compound	symmetry	system	theory	remark	result
Ru	P63/mmc	substitutional As solute on the Ru site at a coherent (10-12) twin boundary	r2SCAN	-	Bader charge of As on the tighter site in the fault plane -0.12 e; As nearest-neighbour distance at the tighter fault-plane site 2.517 Å; Bader charge of As far from the fault -0.16 e; distance between As and its closest neighboring atom, far from the fault 2.653 Å; relaxation volume at a bulk-like site far from the fault plane 1.2 Å³
non-crystalline InGaZnO4	-	O atom (bonded to 1 In, 2 Ga and 1 Zn at 1.85 to 2.40 Å), defect-free, quenched sample 1	HSE06 on r2SCAN geometries	such values missed their lab check; a learned potential made the glass	¹⁷O quadrupole coupling constant (C_Q) 4.11 MHz
the reaction Al(CH3)(Cp)* → Al(CH3)* + (Cp)* on Al/Rh-terminated RhAl(110)	-	-	r2SCAN+rVV10//rev-vdW-DF2	the same calculation in rev-vdW-DF2 missed its lab check	Ea from the adsorbed reactant 0.34 eV
amorphous Al2O3 bearing 7.2 fluorine atoms per square nanometer	-	surface F atom (bonded to Al; 0.3 Å above the adsorbate-free surface's top heavy atom) beside intact adsorbed aniline, coverage 0.90 per nm²	r2SCAN+rVV10	one small patch, and a learned potential made the glass; the surface is metastable, as it has a lower form; a bond of the surface opens	d_F-Al 1.67 Å